Within PBEsol, a 2-atom Sn cluster on bare β-Si3N4(0001) (lowest form found, unreacted with the surface) (remark: the same calculation in r2SCAN+rVV10 missed its lab check; the program warned about an electronic state; the surface is metastable, as it has a lower form) is found to have a cohesive energy per atom of the adsorbed cluster, including its bonding to the surface, vs. free atoms (positive = bound) of 4.36 eV.